{"formula": "YMnFe2Al9", "sg": "C2/m", "xc": "DFT (PBE)", "volume [A^3/atom]": 15.2}
{"formula": "InAgRbCsI6", "sg": "No. 216", "xc": "DFT (PBEsol)", "volume [A^3/atom]": 40.0}